According to G0W0@ωB97X-D3(BJ)//ωB97X-D3(BJ), gaseous Ru(Me-amd)2 (name: bis(N,N'-dimethylacetamidinato)ruthenium) (remark: not checked against measurements) has an E_B of occupied level 31 (numbered from the HOMO, degenerate levels grouped) of 26.2 eV and an E_B of occupied level 32 (numbered from the HOMO, degenerate levels grouped) of 28.8 eV.
At the G0W0@ωB97X-D3(BJ)//ωB97X-D3(BJ) level, gaseous Co(EtCp)F (name: (ethylcyclopentadienyl)fluorocobalt) (remark: not checked against measurements) shows an E_B of occupied level 31 (numbered from the HOMO, degenerate levels grouped) of 15.6 eV, an E_B of occupied level 32 (numbered from the HOMO, degenerate levels grouped) of 17.2 eV, an E_B of occupied level 33 (numbered from the HOMO, degenerate levels grouped) of 18.1 eV, an E_B of occupied level 34 (numbered from the HOMO, degenerate levels grouped) of 18.5 eV, an E_B of occupied level 35 (numbered from the HOMO, degenerate levels grouped) of 20.7 eV and an E_B of occupied level 36 (numbered from the HOMO, degenerate levels grouped) of 22.8 eV.